amorphous SiO2 with 4.1 OH/nm², reaction O-H* + HfCp(NMe2)3 → O-Hf(C5H5)(NMe2)2* + HNMe2 (HfCp(NMe2)3 = (cyclopentadienyl)tris(dimethylamido)hafnium) at a full inhibitor layer of HCOOH (bound by HCOOH + OH* → CHO2* + H2O; 4.1 per nm²), less one molecule per cell,, A = 1.45 nm², P = 10 Pa
functional: transition-state theory on rev-vdW-DF2//r²SCAN+rVV10
remark: not checked against measurements; from a constrained structure, not a true saddle; one patch of a glass that a learned potential made; other bonds change too; the slab has a lower form; with estimated vibrations
log10(net TOF / s⁻¹) at 150 °C, without competing reactions: 4.1
log10(net TOF / s⁻¹) at 250 °C, without competing reactions: 4.1
log10(net TOF / s⁻¹) at 350 °C, without competing reactions: 3.7